Compound  Functional  Surface diffusion barrier on terraces [eV]  Ea for step descent [eV]  log10 island density (cm^-2)  Uncoated seed fraction at a nominal thickness of 1 ML [%]  Fraction of atoms that exchange places with seed atoms [%]
Cu deposited on Rh(100) at 400 K and 0.3 ML/s  VASP (PBE)  0.561  0.402  12.42  7.53  0.0